compound & functional & remark & result \\
\hline
InP(110) (F$\bar{4}$3m)/InSb(110) (F$\bar{4}$3m) & r2SCAN+rVV10 & - & ideal work of separation (W$_{sep}$) 0.645 J m⁻²; minimum interfacial distance 2.55 Å; dipole-induced potential shift at the interface 0.308 eV \\
Au(111) (Fm$\bar{3}$m)/TiSi(110) (Pnma) & r2SCAN+rVV10 & - & ideal work of separation (W$_{sep}$) 2.61 J m⁻²; minimum interfacial distance 2.43 Å; ΔΦ (film relative to the substrate) 1.12 eV \\
CdSe(110) (F$\bar{4}$3m)/MgF$_{2}$(110) (P4$_{2}$/mnm) & r2SCAN+rVV10 & - & ideal work of separation (W$_{sep}$) 0.292 J m⁻²; minimum interfacial distance 2.43 Å; dipole-induced potential shift at the interface -0.00162 eV \\
P-3m1 Mg3Sb2(0001) on R-3m YOF(0001) & r2SCAN+rVV10 & - & ideal work of separation (W$_{sep}$) 0.474 J m⁻²; minimum interfacial distance 2.10 Å; dipole-induced potential shift at the interface 1.04 eV \\
P63/mmc C(0001) on Pnma GeS(100) & r2SCAN+rVV10 & this method failed a lab check: work of separation & ideal work of separation (W$_{sep}$) 0.360 J m⁻² \\
Nb$_{2}$GaC(0001) (P6$_{3}$/mmc)/TaO$_{2}$(110) (P4$_{2}$/mnm) & r2SCAN+rVV10 & - & ideal work of separation (W$_{sep}$) 3.05 J m⁻²; minimum interfacial distance 1.97 Å; ΔΦ (film relative to the substrate) 0.553 eV \\
Pnma Pt3Ge2(100) on Immm K2PtS2(001) & r2SCAN+rVV10 & this method failed a lab check: work of separation & ideal work of separation (W$_{sep}$) 1.13 J m⁻² \\
P63/mmc Mg(10-10) on Cmc21 Si2N2O(110) & r2SCAN+rVV10 & this method failed a lab check: work of separation & ideal work of separation (W$_{sep}$) 1.79 J m⁻² \\
RhSi(100) (P2$_{1}$3)/IrO$_{2}$(110) (P4$_{2}$/mnm) & r2SCAN+rVV10 & - & ideal work of separation (W$_{sep}$) 2.57 J m⁻²; minimum interfacial distance 1.70 Å; ΔΦ (film relative to the substrate) -1.41 eV \\
TiN(100) (Fm$\bar{3}$m)/CdSe(100) (F$\bar{4}$3m) & r2SCAN+rVV10 & this method failed a lab check: work of separation & ideal work of separation (W$_{sep}$) 0.835 J m⁻² \\
HfSiS(001) (P4/nmm)/ZnSnP$_{2}$(100) (I$\bar{4}$2d) & r2SCAN+rVV10 & this method failed a lab check: work of separation & ideal work of separation (W$_{sep}$) 0.202 J m⁻² \\
Mo(110)/MgO(110) (rock salt structure) stack & r2SCAN+rVV10 & this method failed a lab check: a work of adhesion's change between two substrates & separation work 2.07 J m⁻²; work of adhesion W$_{ad}$ (at most 2γ_metal) 2.07 J m⁻²; equilibrium contact angle 113 degrees \\
PtSi(101) (Pnma)/CdZnTe$_{2}$(100) (P$\bar{4}$m2) [zincblende (110)] & r2SCAN+rVV10 & this method failed a lab check: work of separation & ideal work of separation (W$_{sep}$) 1.20 J m⁻² \\
CaCl$_{2}$(100) (Pnnm)/CuInSe$_{2}$(101) (I$\bar{4}$2d) & r2SCAN+rVV10 & - & ideal work of separation (W$_{sep}$) 0.454 J m⁻²; minimum interfacial distance 2.50 Å; dipole-induced potential shift at the interface 0.600 eV \\
CaB$_{2}$O$_{4}$(001) (Pbcn)/TiNiSn(110) (F$\bar{4}$3m) & r2SCAN+rVV10 & - & ideal work of separation (W$_{sep}$) 0.786 J m⁻²; minimum interfacial distance 1.95 Å; dipole-induced potential shift at the interface -1.55 eV \\
Mo$_{3}$Al$_{2}$C(100) (P4$_{1}$32)/TiC(100) (Fm$\bar{3}$m) & r2SCAN+rVV10 & - & ideal work of separation (W$_{sep}$) 3.96 J m⁻²; minimum interfacial distance 1.45 Å; ΔΦ (film relative to the substrate) -0.357 eV \\